First-principles data

We ran r²SCAN+U on the neutral point defect $\mathrm{V_{Fe}}$ in Ba$_2$FeF$_6$ (Cmce) (Fe-rich) (remark: Another defect let the crystal relax to a form that is 7 meV per atom lower, so the crystal is unstable at 0 K, and these numbers are for the undistorted form) and found that its change in net magnetisation is -2 Bohr magnetons.

When the point defect $\mathrm{Li_{Sr}}$ in Sr$_6$YAl(BO$_3$)$_6$ (R$\bar{3}$) is calculated with r²SCAN with HSE06 band edges (remark: further charges may be stable), the E(0/-1) - E$_{VBM}$ is 1.69 eV and the E$_{CBM}$ - E(0/-1) is 5.13 eV.

We ran HSE06 on the $\mathrm{La_{Zr}}$-$\mathrm{Mg_{Zr}}$ associate in monoclinic ZrO$_2$ (remark: the host may rearrange around La_Zr–Mg_Zr(-1)) and found that its metastable E(-1/-2) - E$_{VBM}$ is 1.99 eV and its metastable E$_{CBM}$ - E(-1/-2) is 3.22 eV.

We ran r²SCAN on the (100) TiP$_2$S$_6$ surface (Fdd2) (outermost layer half a layer of S, subsurface S, P, half a layer of S and Ti, from the bulk band edges) and found that its electron affinity χ is 4.67 eV.

When the (10-11) surface of Ce3TiSb5 (P63/mcm) (ending in Sb over Ce) is calculated with r²SCAN+rVV10, the electron work function is 4.15 eV.

When the (100) cubic perovskite SrGeO$_3$ surface (outermost layer half a layer of SrO, subsurface GeO$_2$) is calculated with r²SCAN, the surface energy σ is 1.44 J/m2.

When Sr on K's site in K2AgSb (Cmcm) (in the growth that favours it most) is calculated with r²SCAN+rVV10 with HSE06 band edges, the defect formation energy E^f for a mid-gap Fermi level is 0.34 eV.

We ran r²SCAN+rVV10 on a random substitutional alloy of W$_{0.5}$Ta$_{0.5}$S$_2$ (R3m) and found that its average volume per atom is 18.7 Å^3/atom.

When the point defect $\mathrm{Ba_{i}}$ in Ba$_2$CaBi$_2$ (Cmc2$_1$) is calculated with r²SCAN+rVV10 with HSE06 band edges (remark: further charges may be stable), the E(+2/+1) - E$_{VBM}$ is 1.16 eV and the E$_{CBM}$ - E(+2/+1) is 0.21 eV.

When H migration by the interstitial mechanism in ZnS (zinc-blende, charge +1) is calculated with HSE06 (remark: this method missed its lab check), the activation energy for 3D migration is 0.63 eV.

When the (001) V$_2$SiO$_5$ surface (Fddd) (outermost layer half a layer of V, subsurface 2 O, from the bulk band edges) is calculated with HSE06, the VBM depth below vacuum is 6.18 eV.

When the $\mathrm{F_{O}}$-$\mathrm{Y_{Hf}}$ associate in monoclinic HfO$_2$ is calculated with PBE0, the E(+1/0) - E$_{VBM}$ is 0.61 eV and the E(0/-1) - E$_{VBM}$ is 6.05 eV.